Simulation summary

| formula | symmetry | system | functional | remark | result |
|---|---|---|---|---|---|
| TiNiSi | F-43m | +2.4% uniaxial strain along [001], other dimensions held | PBEsol | doubtful | average electron effective mass 0.90 m₀ |
| YCd | Pm-3m | - | PBEsol | - | ν (Hill average) 0.301; polycrystalline longitudinal sound velocity 3.942 km s⁻¹; shear sound speed (polycrystalline) 2.103 km s⁻¹; Debye temperature derived from elastic moduli 239.0 K |